Formula  Case  Theory  Remark  Minimum recoil kinetic energy needed to escape the surface [eV]  Threshold recoil energy divided by the unrelaxed removal energy
bare (110) face of Pd  recoil ejection of Pd from the surface, kick along the outward normal to the Pd atom, which has 7 Pd-Pd bonds to the surface and is outermost, 0.86 nm² cell at 0 K  r2SCAN molecular dynamics  this method missed its lab check on differences between elements' cohesive energies; r2SCAN probably overstates the slab's magnetism  4.89  1.07